Computed values

With r2SCAN+rVV10, we obtain for a free-standing (001) film of 4 cation layers cut from polar orthorhombic (Pca21) Hf0.5Zr0.5O2 (polar axis c, Hf and Zr in alternate planes, with 1 × (F⁻ added on the positive face and O replaced by F on the negative face) per 26 Å² cell) (remark: not checked against measurements; the k-mesh can miss a band edge) an ionisation energy (polarization's positive face) of 6.37 eV, an ionisation energy (polarization's negative face) of 7.38 eV, an electron affinity (polarization's positive face) of 2.68 eV, an electron affinity (polarization's negative face) of 3.69 eV and a calculated band gap (counting any surface states) of 3.69 eV.

With one-shot HSE06 on r2SCAN+rVV10 orbitals and geometries, we obtain for a free-standing (101) film of 8 cation layers cut from non-polar orthorhombic (Pbcn) ZrO2 (indexed on a 5.0 × 5.6 × 5.2 Å cell, with 3 H2O taken up on each face per 41 Å² cell) (remark: this method missed its lab check; the Pbcn crystal isn't quite a minimum; sensitive to the arrangement of H; the k-mesh can miss a band edge) an ionisation energy (from the bulk band edge, mean of both faces) of 7.36 eV.

Calculations on a free-standing (110) film of 7 cation layers cut from polar orthorhombic (Pca21) HfO2 (polar axis c, bare) with r2SCAN+rVV10 (remark: the same calculation in HSE06 missed its lab check; the k-mesh can miss a band edge) yield an ionisation energy (from the bulk band edge, face with the higher vacuum level) of 6.37 eV and an ionisation energy (from the bulk band edge, face with the lower vacuum level) of 6.25 eV.